DFT results

α-cristobalite SiO2(101) with 4.9 single silanols per nm², Br atom (in a molecule with no bond to the surface; bonded to 3 F) of intact adsorbed BrF3, coverage 0.61 per nm²
functional: HSE06 ΔSCF on r2SCAN+rVV10 geometries
remark: its lab check passed, but had no case like this; less sure, as electrons probably drifted into a level that the hole pulls down
Br 3d5/2 BE (vs. E_vac of the adsorbate-free surface, one-point calibration to experiment): 81.03 eV

m-HfO2, Zr–Y defect pair (ZrHf–YHf), charge +1, spin 1, about C1 symmetry, nucleus: Zr with 7 O at 2.00 to 2.27 Å, part of the defect, 3.65 Å from the atom with the most spin
functional: PBEsol on HSE06 geometries
spin density integrated over the atom's Voronoi cell: -0.002 electrons